## C₃Ti₂V (space group I4/mmm)
PBE results
volume: 10 Å³/atom

## weberite-type AlF₇Na₂Ni, +3.6% shear deformation between [100] and [001]
r2SCAN results
computed band gap: 3.3 eV

## CoCuMo₂ (space group P4/mmm)
SevenNet-0 (machine-learned potential) results
lowest optical phonon at the zone centre (negative if imaginary): 111.1 cm⁻¹

## SSe₃TiV (space group Pm)
PBE+D3(BJ) results
formation energy: -1.0 eV/atom

## GePb₂Sn (space group P4̄m2)
LDA results
elastic Debye temperature: 156.4 K

## germanium antimonide (space group Fm3̄m)
PBE results
mean Fermi velocity: 13.97 10⁵ m/s

## Al₂NP (space group R3m), Pm atomic arrangement with 50% mixed pairs
r2SCAN results
energy relative to the R3m order: 0.000 meV/atom

## VNiSi (space group F-43m)
PET-OMat-S (machine-learned potential) results
lowest optical phonon at the zone centre (negative if imaginary): 281.0 cm⁻¹

## Ge₃O₉Sb₂, two-dimensional structure, +0.5% in-plane uniaxial strain perpendicular to the shortest lattice vector
SevenNet-l3i5 (machine-learned potential) results
energy relative to the unstrained cell: 0.037 meV/atom
uniaxial stress, positive in tension: 0.082 N/m

## Mo₃N₂W (space group Imm2), +1.6% biaxial strain parallel to (100), zero out-of-plane strain
PBE results
density of states within about 0.2 eV of the Fermi level: 0.548 states/eV per atom
energy relative to the unstrained cell: 12.56 meV/atom
mean in-plane stress, positive in tension: 10.01 GPa

## CaCdMg₁₀ (space group P6/mmm)
PET-OMAD-S (machine-learned potential) results
lowest optical phonon at the zone centre (negative if imaginary): -100.1 cm⁻¹

## Al₂Si₂Sr (space group P3̄m1), P = 1 GPa
PW91 results
volume: 22 Å³/atom

## AlInO₃ (space group C2/m), +1.5% uniaxial deformation along [001]
PBEsol results
energy relative to the unstrained cell: 1.634 meV/atom
uniaxial stress, positive in tension: 3.143 GPa

## N₄NbTa₂Ti (space group P2/m), P = 6 GPa
r2SCAN results
lattice constant a: 5.300 Å
lattice constant b: 3.066 Å
lattice constant c: 5.346 Å
density: 11.31 g/cm³
mean distance to the nearest neighbour: 2.156 Å
shortest distance from Ta to its first shell of neighbours: 2.145 Å

## Mo₇Ti (space group C2/m), -1% uniaxial deformation along [001]
PBEsol results
density of states within about 0.2 eV of the Fermi level: 0.508 states/eV per atom

## Sn2PtS5Se (space group P3m1)
LDA results
remark: doubtful: it includes the strain energy of another functional's geometry
formation energy: -0.5 eV/atom